Computed values

crystal  space group  case  method  workfunction [eV]
(114)-oriented tetragonal Fe3Co4Si surface  I4/mmm  -  r2SCAN  4.8
(211)-oriented cubic CaIn surface  Pm-3m  -  r²SCAN+rVV10  3.3
(10-10)-oriented hexagonal ThPtAl surface  P-62m  -  r2SCAN  2.9
(103)-oriented tetragonal Ba4In2O surface  I4_1/amd  -  r2SCAN  2.3
(411)-oriented tetragonal VPt8 surface  I4/mmm  -  r2SCAN  5.3
(211)-oriented AuCu3-type YbIn3 surface  -  -  r2SCAN  3.7
CoRu3  P63/mmc  (20-21) surface  r2SCAN  5.0
(041)-oriented orthorhombic LaCoNi4 surface  Cmmm  -  r2SCAN  3.6
(101)-oriented monoclinic Li3ZnAl2 surface  P2_1/m  -  r2SCAN  2.8
B19 WIr  Pmma  (001) surface  r2SCAN  5.1
(131)-oriented monoclinic K2Cr3Te6 surface  C2/m  -  r²SCAN+rVV10  4.5
(001)-oriented tetragonal Ta5GeB2 surface  I4/mcm  -  r2SCAN  4.6